Formula & Space group & Case & Theory & Remark & Defect formation energy [eV] \\
\hline
HfZrSe$_{2}$Te$_{2}$ & P3m1 & neutral H interstitial, 24-atom cell, from the pure elements & PET-OMat-S (machine-learned potential) & doubtful: it includes the strain energy of another functional's geometry & 0.63 \\